Simulation summary

formula & system & method & remark & result \\
\hline
aqueous-phase silicon–nitrogen bond scission by HF in silicon oxynitride modeled as the Si(NHSiH$_{3}$)(OSiH$_{3}$)(OH)-NHSiH$_{3}$ cluster & 3 additional explicit H₂O, etchant at 1 mol L⁻¹, associative reaction path & r2SCAN-D4/SMD//B3LYP-D4 & this method missed its lab check; the change with temperature is unreliable; ωB97M-V's Si-N barriers are far below those from measured etch rates & log10 of the pseudo-first-order Eyring rate constant per bond in s⁻¹ at 80 °C and 1 mol/L etchant 4.2 \\
aqueous Si–O bond hydrolysis in the SiGe oxide cluster model SiF$_{3}$-OGe(OH)$_{3}$ & associative pathway in pure water, 3 extra explicit H2O & r2SCAN-D4/SMD//B3LYP-D4 & this method missed its lab check; the change with temperature is unreliable & per-bond log10 TST rate (rate in s⁻¹) in water alone at T = 80 °C 8.1; per-bond log10 TST rate (rate in s⁻¹) in water alone at T = 160 °C 7.2 \\